When the reaction EtSH → SEt* + H* (by S-H scission; EtSH = ethanethiol) on bare Mo(110) slab (1.12 nm² cell) is calculated with RPBE//r²SCAN+rVV10 (remark: not checked against measurements), the reaction energy (from the separated reactants to the adsorbed products) is -2.41 eV.

We ran optB88-vdW//r²SCAN+rVV10 on the reaction Hf(NMe2)4 → C8H23HfN4* + H* (by C-H scission; Hf(NMe2)4 = tetrakis(dimethylamido)hafnium) at a full inhibitor layer of butanal (bound by butanal → C4H7O* + ½ H2; 3.8 per nm²) on bare Ru(0001) (1.57 nm² cell) (remark: not checked against measurements; a product has no bond to the surface, and might desorb) and found that its reaction energy (from the separated reactants to the adsorbed products) is -0.10 eV.